Formula; Symmetry; Case; Functional; Result
Ni6Ag2SnPb11; Pm; -; r2SCAN+rVV10; D(E) averaged from about 0.4 eV below to about 0.4 eV above E_F 0.468 states/eV per atom
Ru11Si5; Pm-3m, cubic; fixed Fe11Si5 cell; PBEsol; D(E) averaged from about 0.4 eV below to about 0.4 eV above E_F 0.712 states/eV per atom
AgEu; Pnma, orthorhombic; -; N12; "D(E) averaged from about 0.4 eV below to about 0.4 eV above E_F 2.151 states/eV per atom; degree of spin polarisation around E_F 75.14 %; largest atomic spin magnetic moment 6.688 μB"
As3HfLaZn; P2_1/m, monoclinic; ε_[001] = +2.4%, uniaxial; HSE06; D(E) averaged from about 0.4 eV below to about 0.4 eV above E_F 0.081 states/eV per atom